First-principles data

We ran DFT (r2SCAN) on tetragonal Co1 Mn1 Ni3 in #107 and found that its formation energy per atom is -0.05 eV atom⁻¹.
We ran DFT-PBEsol on Ge2Te3 in P1 and found that its formation energy per atom is 0.02 eV atom⁻¹.
We ran r²SCAN+SOC on tetragonal Ag4 Ca2 Ga3 Mg1 in #115 and found that its formation energy per atom is -0.29 eV atom⁻¹.
We ran WC on monoclinic S5 Ti3 in #15 and found that its formation energy per atom is -1.51 eV atom⁻¹.
When hexagonal Al1 C2 Ge1 Ti4 in #187 is calculated with PET-OMat-S (machine-learned potential), the formation energy per atom is -0.79 eV atom⁻¹.
We ran optPBE-vdW on tetragonal Hf1 Zn3 Zr2 in #139 (I4/mmm order with 56% unlike pairs) (remark: doubtful: it includes the strain energy of another functional's geometry) and found that its formation energy per atom is -0.25 eV atom⁻¹.
We ran PET-OMat-S (machine-learned potential) on cubic Co2 Nb1 Pt1 in #225 and found that its formation energy per atom is -0.16 eV atom⁻¹.
We ran r²SCAN+D3(BJ) on W2Re2S5Te3 in P3m1 and found that its formation energy per atom is -0.42 eV atom⁻¹.
When orthorhombic Hf2 Ni1 Si4 Ta1 in #25 is calculated with DFT (LDA) (remark: doubtful: it includes the strain energy of another functional's geometry), the formation energy per atom is -0.43 eV atom⁻¹.
We ran DFT (r2SCAN) on Hf2Cr3Fe in R-3m and found that its formation energy per atom is 0.07 eV atom⁻¹.
We ran BEEF-vdW on tetragonal Cr3 Ni2 in #123 (remark: doubtful: it includes the strain energy of another functional's geometry) and found that its formation energy per atom is 0.24 eV atom⁻¹.
We ran hybrid DFT (HSE06) on tetragonal C1 In1 Sc2 Y1 in #123 (remark: doubtful: it includes the strain energy of another functional's geometry) and found that its formation energy per atom is -0.77 eV atom⁻¹.
We ran hybrid DFT (HSE06) on TaNbC2 in P-6m2 and found that its formation energy per atom is -0.61 eV atom⁻¹.
We ran PET-OMat-S (machine-learned potential) on hexagonal Co1 Mn5 in #189 and found that its formation energy per atom is -0.04 eV atom⁻¹.
When tetragonal Al1 Mg1 Ni2 in #123 is calculated with DFT (LDA), the formation energy per atom is -0.45 eV atom⁻¹.
When monoclinic Pd4 Sc3 Zn2 in #12 is calculated with DFT-PBEsol, the formation energy per atom is -0.76 eV atom⁻¹.
We ran vdW-DF2 on triclinic ordered GeS0.5Se1.5 in #2 (remark: doubtful: it includes the strain energy of another functional's geometry) and found that its formation energy per atom is 0.03 eV atom⁻¹.
We ran hybrid DFT (HSE06) on hexagonal Al1 Ga1 Rh2 V2 in #187 and found that its formation energy per atom is -0.67 eV atom⁻¹.
When trigonal Ge1 Si1 Ta4 V6 in #164 is calculated with DFT (r2SCAN), the formation energy per atom is -0.33 eV atom⁻¹.
When LaCoPb in P4/nmm is calculated with DFT (r2SCAN) (remark: doubtful), the formation energy per atom is -0.37 eV atom⁻¹.
When Hf3TiS2Se6 in C2/m is calculated with rev-vdW-DF2, the formation energy per atom is -1.38 eV atom⁻¹.
When KAgHgS2 in P1 is calculated with vdW-DF-C09 (remark: doubtful: it includes the strain energy of another functional's geometry), the formation energy per atom is -0.63 eV atom⁻¹.
When GaBNAs in Cmm2 is calculated with RPA@r²SCAN (remark: doubtful: it includes the strain energy of another functional's geometry), the formation energy per atom is -0.05 eV atom⁻¹.
When trigonal Mo3 S2 Te6 Ti1 in #156 is calculated with DFT (LDA) (remark: doubtful: it includes the strain energy of another functional's geometry), the formation energy per atom is -0.50 eV atom⁻¹.
When tetragonal Mn1 Rh4 Zr5 in #123 is calculated with PET-OMat-S (machine-learned potential), the formation energy per atom is -0.66 eV atom⁻¹.
When cubic Al1 Mo1 Nb2 in #225 is calculated with SevenNet-l3i5 (machine-learned potential), the formation energy per atom is -0.14 eV atom⁻¹.
When monoclinic Al4 N3 P1 in #8 is calculated with hybrid DFT (HSE06) (remark: doubtful: it includes the strain energy of another functional's geometry), the formation energy per atom is -1.05 eV atom⁻¹.
When trigonal O8 P2 Sr1 Ti1 in #164 is calculated with hybrid DFT (HSE06), the formation energy per atom is -2.89 eV atom⁻¹.
We ran TM on cubic Mn4 Pt1 Rh1 in #216 (remark: not the ground state) and found that its formation energy per atom is 0.01 eV atom⁻¹.
We ran DFT (LDA) on monoclinic Mn5 O12 V4 in #15 (remark: doubtful: it includes the strain energy of another functional's geometry) and found that its formation energy per atom is -1.99 eV atom⁻¹.
We ran MACE-MPA-0 (machine-learned potential) on tetragonal Cu1 Mg2 S4 Sc1 in #121 and found that its formation energy per atom is -1.26 eV atom⁻¹.
We ran SCAN on hexagonal O1 Sc3 in #182 (remark: doubtful: it includes the strain energy of another functional's geometry) and found that its formation energy per atom is -1.60 eV atom⁻¹.